{"formula": "Pb1 Sn3", "sg": "I4̄2d", "xc": "PBEsol+SOC", "calculated band gap [eV]": 0.0}
{"formula": "GeSeTe", "sg": "Pmm2", "case": "sheet, 5 layers", "xc": "rVV10", "calculated band gap [eV]": 0.0}
{"formula": "Nb8 Ru1", "case": "slab model of the (101) surface, about 9 Å thick ({310} on the underlying cubic axes)", "xc": "HSE", "calculated band gap [eV]": 0.0}
{"formula": "In1 Mg1 Ni1(100) surface", "sg": "Pnma", "case": "17.0 Å film", "xc": "GGA-PBEsol", "calculated band gap [eV]": 0.0}
{"formula": "Rh1 Zn4 Zr5(110) surface", "sg": "P4/mmm", "case": "9.4 Å film", "xc": "GGA-PBEsol", "calculated band gap [eV]": 0.0}
{"formula": "Ge1 Ni3 Si2", "case": "slab model of the (001) surface, about 8 Å thick ({101} on the underlying tetragonal axes), with Co for the outermost Ni", "xc": "HSE", "calculated band gap [eV]": 0.0}
{"formula": "Cu1 Ge1 Sc1(101̄0) surface", "sg": "P6̄2m", "case": "5.6 Å film", "xc": "HISS", "calculated band gap [eV]": 0.0}
{"formula": "SrZrPdTe3", "sg": "P21/m", "xc": "HSE", "calculated band gap [eV]": 0.0}
{"formula": "Hg1 Mg2 S2 Se1", "sg": "P3m1", "xc": "HSE", "calculated band gap [eV]": 1.6}
{"formula": "As1 Cd1 Ge1 P1(010) surface", "sg": "Cc", "case": "16.5 Å film", "xc": "PBEsol+D3(BJ)", "calculated band gap [eV]": 0.8}
{"formula": "In1 Mg1 Ni2(101̄0) surface", "sg": "P6₃/mmc", "case": "3.7 Å film", "xc": "HSEsol", "calculated band gap [eV]": 0.0}
{"formula": "Ag1 Al1(0001) surface", "sg": "P6₃/m", "case": "9.4 Å film", "xc": "HSE", "calculated band gap [eV]": 0.0}
{"formula": "Ta4WMo", "sg": "P4/mmm", "xc": "HSE", "calculated band gap [eV]": 0.0}
{"formula": "cadmium germanium nitride (CdGeN₂)", "sg": "I4̄2d", "case": "(110) slab, 3.5 Å film", "xc": "GGA-PBEsol", "calculated band gap [eV]": 1.3}
{"formula": "Er2 Mg1(001) surface", "sg": "I4/mmm", "case": "6.6 Å film", "xc": "GGA-PBEsol", "calculated band gap [eV]": 0.0}
{"formula": "Ag1 In1 Sr3(001) surface", "sg": "Cmcm", "case": "8.5 Å film", "xc": "HSE", "calculated band gap [eV]": 0.0}
{"formula": "Co4 Ir3 Rh1", "sg": "R3m", "xc": "DFT-LDA", "calculated band gap [eV]": 0.0}
{"formula": "Bi1 Sc1 Se3(010) surface", "sg": "P2₁/m", "case": "7.9 Å film", "xc": "HSEsol", "calculated band gap [eV]": 2.1}
{"formula": "Bi2 Ca1 S4", "sg": "R3̄m", "case": "two-dimensional crystal, 1 layer", "xc": "HISS", "calculated band gap [eV]": 2.6}
{"formula": "ordered In₀.₅Ga₀.₅Te", "sg": "P3̄m1", "case": "two-dimensional crystal, 3 layers", "xc": "HISS", "calculated band gap [eV]": 1.5}
{"formula": "w-boron monoarsenide", "xc": "Hartree-Fock", "calculated band gap [eV]": 7.4, "experiment": "BAs (cubic, F-43m): band gap = 1.81 eV"}
{"formula": "Cr1 Hf3 N4 Ti1", "sg": "Cm", "xc": "HSE03", "calculated band gap [eV]": 0.0}
{"formula": "Pb2 Se2 Sn1 Te2 Zn1", "sg": "P1̄", "xc": "HSE", "calculated band gap [eV]": 0.0}
{"formula": "Ca1 O4 Pu1(112̄0) surface", "sg": "R3̄m", "case": "3.8 Å film", "xc": "HSE", "calculated band gap [eV]": 1.9}
{"formula": "Ir1 Mn2 Sc3 Sn3", "sg": "Amm2", "xc": "N12", "calculated band gap [eV]": 0.0}
{"formula": "Ca1 Cl6 Cs1 Mn1(100) surface", "sg": "C2", "case": "6.9 Å film", "xc": "GGA-PBEsol", "calculated band gap [eV]": 1.2}
{"formula": "Ag1 Cd2 S4 Tl1", "sg": "I4̄2m", "xc": "HSE", "calculated band gap [eV]": 1.2}
{"formula": "Hg1 S1 Sn1(010) surface", "sg": "P2₁/m", "case": "6.0 Å film", "xc": "PBEsol+D3(BJ)", "calculated band gap [eV]": 0.9}
{"formula": "Ag8 Ni1(110) surface", "sg": "I4/mmm", "case": "18.0 Å film", "xc": "HSE", "calculated band gap [eV]": 0.0}
{"formula": "Ge3 Rh1 Sr1(100) surface", "sg": "I4mm", "case": "8.8 Å film", "xc": "DFT-LDA", "calculated band gap [eV]": 0.0}
{"formula": "Cu5 Ir1 Zr6", "sg": "Cmmm", "xc": "r²SCAN", "calculated band gap [eV]": 0.0}
{"formula": "Be2 Li1 Na1 Sb2", "sg": "P4mm", "xc": "PBEsol+D3(BJ)", "calculated band gap [eV]": 0.8}